First-principles data

1. HfO2 (Pca21), C on O's site next to a vacancy of O, charge -2, at a 4-fold site of O, C1 symmetry: PBEsol at r2SCAN's lattice average C–Hf bond length over 4 bonds to the defect C 2.112 angstrom